First-principles data

Ta2AlC (P63/mmc), Si at the C position (Si_C); r2SCAN meta-GGA; local magnetic moment on Si: 0 μ_B; defect relaxation volume: 13.6 Å3; nearest Si–Ta separation: 2.34 Å
zinc blende gallium(III) arsenide, Be at the Ga position complexed with N at the As position (Be_Ga–N_As), charge state -1, C_3v symmetry; r2SCAN meta-GGA; length of the N–Be bond at the defect center in a supercell of 64 lattice sites with single-k-point sampling: 1.776 Å; net integrated spin magnetization: 0 μ_B
zircon (ZrSiO4), interstitial Ge (Ge_i) diffusion, path: the lowest for long-range travel along one line, charge +4; HSE06 hybrid DFT (remark: depends on the cell's size; a rival form or path lies close; not checked against measurements); lowest principal value of the elastic dipole difference, saddle point minus orientation-averaged ground state (positive = expansive): -10.8 eV; intermediate principal component of the activation elastic dipole, saddle point minus orientation-averaged ground state (positive if it expands the crystal): -8.6 eV; largest eigenvalue of ΔP_ij = P_ij(saddle) − ⟨P_ij(ground state)⟩ averaged over orientations (positive for lattice expansion): 4.9 eV
(10-10) face of beta-Si3N4 carrying 4.5 NH2 and 4.5 NH groups per square nanometer, etch step (*N)SiF3 + H2O(g) → *NH + SiF3(OH)(g) (H2O breaking the last Si-N back bond; once the site has reacted with 2 HF; the site also has a dative bond to *NH2), computational cell spanning 1.32 nm² in the surface plane; transition-state theory on RPBE//r2SCAN+rVV10 (remark: r2SCAN+rVV10 missed its lab check on barriers; a higher saddle may lie on the way); log10 of the reaction rate per free site in s⁻¹ from the gas phase at 1 Torr and 25 °C: -9.5; log10 of the reaction rate per free site in s⁻¹ from the gas phase at 1 Torr and 250 °C: -4.8; log10 of the reaction rate per free site in s⁻¹ from the gas phase at 1 Torr and 600 °C: -2.2; decadic logarithm of the barrier-crossing rate constant in s⁻¹ from the adsorbed state at 25 °C: -1.8
dissociation of adsorbed HCOOH into adsorbed HCOO and H on CO-precovered Mo(110) (7.1 CO per nm²), 1.12 nm² of surface per periodic cell; rev-vdW-DF2 (remark: this method missed its lab check on clean surfaces' barriers; the layer rearranges into a higher form than its reference, and a lower one may exist); intrinsic activation energy of the surface step, from the adsorbed reactant: 0.64 eV; reverse activation energy relative to the separately adsorbed products: 1.45 eV; transition-state destabilization relative to the clean surface, both energies referenced to the gas (positive = less stable): 0.30 eV
amorphous SiO2 surface carrying 4.1 × 10¹⁴ OH/cm², band of the Mo-Cl stretch of Cl bonded to Mo (mixed with the Mo-O stretch of OH bonded to Mo and Si; 2 modes per cell) at the reacting site before the step O-H* + O-MoCl4* → (O)2MoCl3* + HCl (earlier: MoCl5 binds at O-H and loses Cl as HCl), cell covering 1.5 square nanometres; rev-vdW-DF2 (remark: not checked against measurements; one small patch, and a learned potential made the glass; less sure, as it couples to atoms that were held); IR band intensity per simulation cell (electric field along the surface normal): 68 km/mol
otherwise H-covered Si(001)-2×1, band of the antisymmetric Ge-H stretch of GeH2 bonded to two Ge (one mode per cell) at the reacting site after the step Ge2H6(g) → Ge2H5* + H* (at the two atoms of one dimer (bare Si and bare Ge)), 2.4 nm² cell; rev-vdW-DF2 (remark: the product may have lower forms); ν̃_harm: 2038 1/cm
a-GeO2, one N2 molecule, at one cell's bottleneck, in a ring of 7 Ge and 7 O atoms, centred 2.2 Å from the nearest atom of the undisturbed glass, closest contact N to O 2.55 Å; r2SCAN+rVV10 (remark: not checked against measurements; a learned potential made the glass); activation energy for permeation, from the gas phase to the top of the easiest path through the glass: 0.63 eV; migration energy E_m (deepest site to the peak of the lowest-barrier path across the glass): 0.89 eV; ZPE-corrected minus uncorrected permeation barrier: 0.05 eV
SiBr2* → SiBr* + Br* on Si-terminated HfSi(210) (b < c < a); rev-vdW-DF2 (remark: not checked against measurements); surface reaction energy ΔE, each adsorbate in its own cell: -0.21 eV
baddeleyite-type hafnium dioxide, W at the Hf position complexed with Zr at the Hf position (W_Hf–Zr_Hf), charge 0, spin 1, about C1 symmetry, nucleus: Hf with 7 O at 2.04 to 2.25 Å, 3.41 Å from the atom with the most spin; PBEsol on HSE06 geometries (remark: hardly checked against measurements for such a metal; the isotropic part lacks core polarization); ¹⁷⁷Hf Fermi contact hyperfine interaction: 10.2 MHz; ¹⁷⁷Hf anisotropic hyperfine parameter b (A∥ = a + 2b): 0.33 MHz
Ga vacancy with added 3 H near the interface of Si3N4 on the polar faces of Al0.25Ga0.75N, 3.2 Å into Al0.25Ga0.75N from its metal-face (0001) plane, which forms interface 1 with Si3N4; HISS (remark: one site in one model; not checked against measurements); total energy gain from adding 3 free H atoms, charge state 0 throughout: 14.21 eV; binding energy relative to 3 atomic H (positive if bound), Fermi level at the center of the Al0.25Ga0.75N bandgap: 13.97 eV; energy gained on binding 3 isolated hydrogen atoms, Fermi level at the CBM of Al0.25Ga0.75N: 7.77 eV
non-crystalline InGaZnO4 formed by cooling at 270 kelvin per picosecond, O atom (of a hydroxyl; neighbours Zn at 2.05 Å (which has 4 O), In at 2.22 Å (5 O), In at 2.25 Å (6 O); H at 0.966 Å; 0.97 Å from the defect) at interstitial H (charge +1; as a hydroxyl; nearest metals Zn at 2.5 Å, In at 2.8 Å, In at 2.8 Å, Ga at 3.0 Å and In at 3.1 Å), 1 eV smearing, energy calibration from the experimental ZnO peak position; r2SCAN with half a core hole (remark: not checked against measurements; a learned potential made the glass); O K-edge XANES peak height (absolute cross section, peak 1 of 2): 1.15 Mb; oxygen K-edge photoabsorption cross section at peak 2 of 2: 0.95 Mb
the gas-phase ligand exchange Ni(dmap)2 + Si2H6 → NiH(dmap) + CH3N(CH3)CH2CH(CH3)OSiH2SiH3, dmap: 1-dimethylamino-2-propoxide; ωB97X-D3(BJ); Ni–H internuclear separation for the new bond in the first-listed product: 1.56 Å; Ni–H Mayer bond order in the first product (new bond): 0.95; q_Hirshfeld(Ni) in product 1: 0.26 e; Si-O distance (new bond, second product): 1.65 Å; Si-O Mayer BO (bond formed, product 2): 1.12; partial atomic charge (Hirshfeld) of the reaction-center Si in product 2: 0.28 e
tetragonal (P42/nmc) ZrO2:Gd with Gd at a cation-site fraction of 12.5% and compensating V_O at an O-site fraction of 3.12%, polar-phase (001) in-plane lattice, ε_∥ = +2%, this phase in its lowest-energy epitaxial orientation, single quasirandom Zr28Gd4O62 supercell; r2SCAN meta-GGA (remark: not checked against measurements; the tetragonal cell is distorted, and is tetragonal only on average); mean high-frequency relative permittivity: 4.67
zinc blende ZnS, Ru at the Zn position (Ru_Zn); r2SCAN with HSE06 band edges; q_max (stable charge states): 2 e; minimum stable charge state: -1 e
H-terminated Ge(110) (one H per surface Ge atom), etch step (*Ge)(*GeH)2Ge• + COF2(g) → (*Ge)(*GeH)2GeF + COF(g) (the dangling bond taking F from COF2), computational cell spanning 1.36 nm² in the surface plane; r2SCAN+rVV10 (remark: not checked against measurements); binding energy of the reactant to the surface (negative if bound): -0.18 eV; ΣE(isolated products) − ΣE(isolated reactants): 0.41 eV; reaction energy ΔE_r (free reactants to adsorbed products, desorption excluded): 0.19 eV; energy required to desorb the volatile reaction product: 0.22 eV
baddeleyite (zirconium oxide), Sn at the Zr position (Sn_Zr), net spin moment: 1 μB for charge -1, 0 μB for charge -2; HSE06 hybrid DFT (remark: one charge is never the lowest (negative U); the host also self-traps holes; such barriers missed their lab check, and real ones can be far lower); classical activation energy for hole capture at charge -2, from the CC diagram: 2.33 eV; hole capture barrier from Marcus theory (initial charge state -2): 2.11 eV
reaction Co(iPr-amd)2* → Co(iPr-amd)* + iPr-amd* on Si-terminated CoSi2(111) precovered with 6.1 Co per nm², 1.49 nm² cell, iPr-amd: N,N'-diisopropylacetamidinate; rev-vdW-DF2 (remark: this method missed its lab check on clean surfaces' barriers; the clean surface was searched harder than the layer; DFT didn't follow the whole path; it binds differently on the clean surface); transition-state destabilization relative to the clean surface, both energies referenced to the gas (positive = less stable): -1.21 eV
H abstraction from the hfac ligand, Ir(hfac)(CO)2* → Ir(CF3C(O)CC(CF3)O)(CO)2* + H*, on NH-covered Ir(211) (7.7 nm⁻²), 1.82 nm² cell, hfac: hexafluoroacetylacetonate; harmonic transition-state theory on rev-vdW-DF2 (remark: this method missed its lab check on clean surfaces' barriers; the barrier may be far too high, as the path may not begin at the reactant's lowest pose; may be too fast, as any rise to the separated fragments isn't counted); log10(reaction probability per collision from the gas) at 300 °C, site blocking by the layer ignored: -3.6
GaN (gallium(III) nitride) (P63mc), Ga primary knock-on atom (PKA), wurtzite phase, 42.8 eV PKA bonded to 4 N, 192 atoms, T = 0 K, launched ~3° off [0001] and 3° off the vector to a bonded neighbor, aimed to miss the N atom 1.9 Å ahead by 0.1 Å, one MD run; PBEsol on r2SCAN geometries (remark: not checked against measurements); excess energy of the relaxed damaged cell over the undamaged cell: 7.39 eV
single N atom inserted into amorphous Ta50N32O18, average over simulation cells; r2SCAN meta-GGA (remark: not checked against measurements; a cell of the glass isn't fully settled; the settled glass's own saddles weren't calculated, which makes the barrier unsure; an unconverged hop may be higher; exchange with the host's own atoms wasn't searched, and may be easier; a learned potential made the glass); zero-point vibrational correction to E_P from N2 gas: 0.01 eV
a-In–Ga–Zn–O with cation ratio In:Ga:Zn = 3:2:1, O atom (bonded to 1 In and 2 Ga; 3.02 Å from the defect) at an O vacancy (charge 0; the missing O was bonded to 1 In and 2 Ga; nearest metals In at 1.7 Å, Ga at 1.8 Å, Ga at 2.6 Å, Ga at 3.1 Å and In at 3.8 Å); HSE06 on r2SCAN geometries (remark: such values missed their lab check; a learned potential made the glass); electric quadrupole coupling constant C_Q of the O-17 nucleus: 5.93 MHz
cubic Sc2O3 (Ia-3), interstitial W, in the lowest form on its migration path; DFT (PBEsol) (remark: not checked against measurements); trace of the relaxation volume tensor for q = +2, E_F at the VBM: 13.9 Å3; relaxation volume of the defect with charge +2, electron chemical potential at the CBM: 15.8 Å3
an O vacancy with added F near the interface of amorphous La2O3 on amorphous SiO2, 3.1 Å into the amorphous La2O3 from interface 1; HSE06 hybrid DFT (remark: one site in one model; a lower structure may be missing; not checked against measurements); DFT reaction energy of passivation against F2 molecules, E_F at mid-gap in amorphous La2O3 (negative values exothermic): -4.75 eV; energy of reaction for passivation from HF with 1/2 H2 given off, Fermi energy at midgap of amorphous La2O3 (negative = exothermic): -1.85 eV
outdiffusion of atomic fluorine at the cobalt/silicon-terminated CoSi(100) surface, 1.3 F atoms/nm², from the lowest-energy site at a depth of 2.15–4.3 Å to the lowest-energy site within 2.15 Å below the surface; r2SCAN+rVV10 on rescaled rev-vdW-DF2 geometries (remark: not checked against measurements; the slab may have a lower magnetic state; the saddle leads to a state with a displaced host atom; not the effective barrier, as the route passes a lower minimum that would trap the atom); saddle-point energy relative to the initial site, ZPE not included: 0.04 eV
amorphous HfO2 on amorphous In2O3, added F atom (bonded to 3 In at 2.30 to 2.35 Å; 3.3 Å into the amorphous In2O3 from the interface) at an O vacancy with added 2 F (charge 0; 5.5 Å into the amorphous In2O3 from the interface) in a stack; PBEsol ΔSCF on HSE06 geometries (remark: atoms' shifts narrowly missed their lab check; one small model of the interface; includes a wider rearrangement of the stack); F 1s core-level binding energy referenced to the a-In2O3 VBM (calibrated against one experimental line): 682.24 eV
hydroxylated hexagonal La2O3(0001) surface at a coverage of 10.0 OH nm⁻², C atom (in C6H17HfN2O; bonded to 3 H and N; one of 2 alike) of the adsorbed product of the step O-Hf(NEtMe)3* + H2O → O-Hf(NEtMe)2(OH)* + HNEtMe (earlier: Hf(NEtMe)4 binds at O-H and loses NEtMe as HNEtMe), θ = 0.83 nm⁻²; r2SCAN ΔSCF on r2SCAN+rVV10 geometries (remark: its lab check passed, but had no case like this; one of several forms of this termination; the surface is metastable, as it has a lower form; the product may have lower forms; a little less sure, as it converged slowly); C 1s core-level binding energy (CLBE, from the surface's pre-adsorption vacuum level, aligned to one measured peak): 289.29 eV
AlMe2(OiPr) adsorbed on bare wurtzite ZnO(10-10), coverage 0.75 per nm², intact; r2SCAN+rVV10; slab deformation energy: 0.55 eV; deformation energy of the adsorbate: 0.92 eV; interaction energy of the deformed adsorbate and surface: -4.71 eV; E_ads,nl (nonlocal dispersion part of the adsorption energy): -0.54 eV
Ni3Si (Pm-3m), Cu migration by the vacancy mechanism, on Ni's site, paired with a vacancy of Ni; optB86b-vdW on r2SCAN geometries (remark: not checked against measurements; an upper bound; activation energies built on it missed their lab check); activation energy for migration in three dimensions: 0.98 eV; energy of the highest solute–vacancy exchange transition state above the lowest-energy solute–vacancy pair: 0.71 eV
ScCl3 on the Sc/Si-terminated ScSi(010) surface (c < a < b setting); r2SCAN+rVV10//rev-vdW-DF2 (remark: the same calculation in rev-vdW-DF2 missed its lab check); E_ads (negative if bound): -4.23 eV; energy of formation from Sc(s), HCl(g) and H2(g): -8.76 eV
bare β-Ga2O3(010), ordered monolayer of the alcohol C12H26O (R-OH → RO* + H*, R = dodecyl, H* on a surface anion); optB88-vdW on rev-vdW-DF2 geometries (remark: this kind of calculation missed its lab check; at one density or more, includes a rearrangement of the surface); most stable coverage by energy per molecule (among 1.46, 2.91 and 4.37): 1.46 molecules/nm²
rutile GeO2 (P42/mnm) containing 7.5×10²⁰ cm⁻³ substitutional Hf on Ge sites (2.08% site fraction), non-SOC calculation, ordered array of neutral impurities, host at its undoped r2SCAN lattice constants; LAK on r2SCAN geometries (remark: not checked against measurements); electron–dopant scattering potential (rms matrix element × cell volume) for states 0.62 Å⁻¹ apart and 1.07 eV from the band edge: 17 eV Å³